Computed values

- orthorhombic SrCuO2, 1s core orbital of oxygen: HSE06 hybrid DFT binding energy from the valence band top 527.08 eV
- monoclinic CuAlTeSe (Cc), hole transport: r2SCAN + spin-orbit coupling highest power factor over relaxation time (300 K) 9.3 ×10¹⁰ W/(m K² s), highest power factor over relaxation time (600 K) 30 ×10¹⁰ W/(m K² s), highest power factor over relaxation time (900 K) 49 ×10¹⁰ W/(m K² s)
- rhombohedral strontium rhodium ruthenium oxide Sr2RhRuO6 (R-3), calculated at 300 K: r2SCAN meta-GGA cubic forces at classical thermal displacements percent of harmonic 18, four phonon percent of heat carrying phonons scattering 24, tunnelling percent of conductivity 23
- WMo3Se4S4 (P3m1): HSE06 + spin-orbit coupling undoped conductivity over relaxation time (600 K) 0.00085 ×10¹⁸ per Ω m s, undoped conductivity over relaxation time (900 K) 0.026 ×10¹⁸ per Ω m s
- monoclinic lithium manganese tin sulfide Li2MnSnS4 (Pc): r2SCAN meta-GGA volume 22.1 Å³ per atom
- triclinic RbSbS2 (P-1): r2SCAN+rVV10 and r2SCAN electron Frohlich coupling 3.60, electron polaron binding 82 meV, hole Frohlich coupling 6.80, mean longitudinal polar phonon 21 meV
- K2NiF6 (Fm-3m): r2SCAN+U isochoric specific heat at 298 K 0.740 J/(g K)
- orthorhombic strontium scandate (Cmcm), calculated at 600 K: r2SCAN meta-GGA frequency below which heat is carried in 100 nm grains (50%) 112 cm-1, frequency below which heat is carried in 100 nm grains (90%) 314 cm-1
- AgCo2F6 (P-1): r2SCAN+U mean on site force constant (Ag) 146 N/m, mean on site force constant (Co) 218 N/m, mean on site force constant (F) 90 N/m
- chalcopyrite silver aluminium selenide (I-42d), 2p core orbital of aluminum, reference: aluminium, in space group 225: r2SCAN meta-GGA binding energy from the valence band top 73.44 eV, binding energy shift 0.74 eV, initial state part of the shift -0.16 eV, screening part of the shift 0.89 eV
- monoclinic Zn3SeS2 (Cc): r2SCAN meta-GGA mean phonon frequency (Zn) 149 cm-1, mean phonon frequency (Se) 167 cm-1, mean phonon frequency (S) 273 cm-1
- tetragonal BeZnSi2As4 (I-4), electrons as charge carriers: HSE06 + spin-orbit coupling Seebeck coefficient at 300 K (doping 1e+18 per cm³) -499 μV/K, Seebeck coefficient at 300 K (doping 1e+19 per cm³) -303 μV/K, Seebeck coefficient at 300 K (doping 1e+20 per cm³) -127 μV/K, Seebeck coefficient at 300 K (doping 1e+21 per cm³) -37 μV/K
- SrAl2Te4 (I422): r2SCAN+rVV10 and r2SCAN largest shear thickness coupling k2 0.1 %, largest clamped film e31f 0.08 C/m², largest harvesting figure 0.07 GPa
- rhombohedral lithium molybdenum oxide LiMoO2 (R-3m): HSE06 hybrid DFT electronic permittivity 5.81, refractive index 2.41, birefringence 0.784, reflectance below the gap 0.171, electronic polarisability 5.97 Å³ per formula unit
- B8 aluminium phosphide: r2SCAN meta-GGA percent change of axes for 1 percent of volume (a) 0.34, percent change of axes for 1 percent of volume (c) 0.32
- HfAsS (Immm): r2SCAN meta-GGA plasma energy 1.9 eV, root mean square Fermi speed 0.41 ×10⁶ m/s, coupling weighted logarithmic mean phonon energy 14 meV, coupling weighted root mean square phonon energy 18 meV, lambda times mean square phonon energy 100 meV², phonon energy below which half of lambda lies 13 meV
- hexagonal Y3CuSiS7 (P63), calculated at 600 K: r2SCAN meta-GGA lattice thermal conductivity (a) 1.1 W/(m K), lattice thermal conductivity (b) 1.1 W/(m K), lattice thermal conductivity (c) 1.4 W/(m K)
- fergusonite neodymium niobate: r2SCAN meta-GGA (remark: 4f levels left out) energy above hull 0.0 meV/atom, density 6.22 g/cm³
- orthorhombic CaYRh2Zn intermetallic (Imm2): r2SCAN meta-GGA volume 19.8 Å³ per atom
- CdAs2 (I4122), at 600 K: r2SCAN+rVV10 median free path (heat carriers) 27 nm, median speed (heat carriers) 1.9 km/s, median lifetime (heat carriers) 13 ps
- orthorhombic Ba4GeSiS8 (Pmc21): r2SCAN and r2SCAN+rVV10 highest polar longitudinal frequency 554 cm-1
- antiperovskite Dy3AlC, hole transport: r2SCAN + spin-orbit coupling (remark: The undoped crystal's own electrons and holes change the coefficient by 10 μV/K or more up to 10²⁰ per cm³ at 300 K, up to 10²¹ at 600 K and up to 10²¹ at 900 K, and the second set's often at heavier doping and lower temperature too. Those values, of which some even have their sign reversed, hang on the overlap, and on giving electrons and holes the same relaxation time. r2SCAN can close a real gap. In the DFT code and without spin-orbit coupling, HSE06 gives these bands no gap) Seebeck coefficient at 300 K (doping 1e+18 per cm³) -29 μV/K, Seebeck coefficient at 300 K (doping 1e+19 per cm³) -26 μV/K, Seebeck coefficient at 300 K (doping 1e+20 per cm³) 10 μV/K, Seebeck coefficient at 300 K (doping 1e+21 per cm³) 55 μV/K
- Mg3N2 (Ia-3), electrons: HSE06 + spin-orbit coupling highest power factor over relaxation time (300 K) 1.9 ×10¹⁰ W/(m K² s), highest power factor over relaxation time (600 K) 5.2 ×10¹⁰ W/(m K² s), highest power factor over relaxation time (900 K) 9.4 ×10¹⁰ W/(m K² s)
- CsGdZnTe3 (Cmcm): r2SCAN+rVV10 isochoric specific heat at 298 K 0.198 J/(g K)
- rhombohedral PZO (R-3), electrons as charge carriers: HSE06 + spin-orbit coupling highest power factor over relaxation time (300 K) 25 ×10¹⁰ W/(m K² s), highest power factor over relaxation time (600 K) 45 ×10¹⁰ W/(m K² s), highest power factor over relaxation time (900 K) 52 ×10¹⁰ W/(m K² s)
- tetragonal zinc gallium aluminum selenide ZnGaAlSe4 (I-4): r2SCAN meta-GGA elastic constant (C16) 0.6 GPa
- monoclinic calcium bismuth aluminum oxide Ca2BiAlO6 (P21/c): r2SCAN meta-GGA rms displacement at 298 K (Ca, a) 0.080 Å, rms displacement at 298 K (Ca, b) 0.078 Å, rms displacement at 298 K (Ca, c) 0.082 Å, rms displacement at 298 K (Bi, a) 0.055 Å, rms displacement at 298 K (Bi, b) 0.053 Å, rms displacement at 298 K (Bi, c) 0.054 Å
- orthorhombic potassium cyanide (Pmmn), electrons as charge carriers: HSE06 + spin-orbit coupling Seebeck coefficient at 600 K (doping 1e+18 per cm³) -663 μV/K, Seebeck coefficient at 600 K (doping 1e+19 per cm³) -466 μV/K, Seebeck coefficient at 600 K (doping 1e+20 per cm³) -276 μV/K, Seebeck coefficient at 600 K (doping 1e+21 per cm³) -133 μV/K
- Cu(IO3)(OH) (Pnma): r2SCAN+rVV10 and HSE06 highest polar longitudinal frequency 3410 cm-1
- rhombohedral potassium beryllium arsenide K4BeAs2 (R-3m): r2SCAN + spin-orbit coupling (remark: The undoped crystal's own electrons and holes change the coefficient by 10 μV/K or more up to 10¹⁸ per cm³ at 900 K, and the second set's often at heavier doping and lower temperature too. Those values hang on the gap, and on giving electrons and holes the same relaxation time. r2SCAN usually makes a gap too narrow. HSE06 gives these bands a gap of 1.55 eV; The holes are so heavy that they may hop rather than move in bands, which the calculation assumes) undoped Seebeck coefficient (a, 900 K) -648 μV/K, undoped Seebeck coefficient (c, 900 K) -735 μV/K
- orthorhombic bismuth tetroxide (Pmc21): r2SCAN meta-GGA largest harvesting figure 0.8 GPa
- monoclinic magnesium aluminum oxide Mg3Al14O24 (Cm), electrons as charge carriers: HSE06 + spin-orbit coupling highest power factor over relaxation time (300 K) 2.6 ×10¹⁰ W/(m K² s), highest power factor over relaxation time (600 K) 7.2 ×10¹⁰ W/(m K² s), highest power factor over relaxation time (900 K) 13 ×10¹⁰ W/(m K² s)